Computed values

## F1 N3 Ta2 in C2/m
r2SCAN, of the electrons alone results
refractive index: 2.610
birefringence: 0.720